beta-sodium manganese dioxide (element: Na) was studied in r2SCAN+U, where its calculated electronic band gap of the fully Na-deintercalated structure equals 1.18 eV.

Na8Sr3MgNi4F24 (P1) (element: Na) was studied in r2SCAN meta-GGA, where its calculated electronic band gap of the fully Na-deintercalated structure equals 1.12 eV.

Na2Mn(SO4)F2 (C2/c, monoclinic) (element: Na) was studied in r2SCAN meta-GGA, where its calculated electronic band gap of the fully Na-deintercalated structure equals 1.61 eV.